MoF3 (Fd-3m); r2SCAN+U; magnetization M 0.00 μB per atom
Ac2MnMoO6 (P21/c); r²SCAN; magnetization M 0.30 μB per atom
La2PtH4O2 (Cmce); r²SCAN; magnetization M 0.00 μB per atom
LaAuZn (Pnma); PBE; magnetization M 0.00 μB per atom
Li2InGaS4 (I-4); HSEsol; magnetization M 0.00 μB per atom
Cs2CuHg2O4 (P2/m); r2SCAN+rVV10; magnetization M 0.00 μB per atom
Hf6CoSb2 (P-62m); r²SCAN; magnetization M 0.00 μB per atom
CsAu3Se2 (P-3m1); r²SCAN; magnetization M 0.00 μB per atom
Li3Fe3Te2O12 (P1); r²SCAN; magnetization M 0.00 μB per atom
Fe3CoAl2 (P-3m1); r²SCAN; magnetization M 1.33 μB per atom
NdPtIn (Pnma); PBE (remark: 4f moments left out); magnetization M 0.00 μB per atom
Pb2Cu(BO3)2 (C2/m); r2SCAN+rVV10; magnetization M 0.00 μB per atom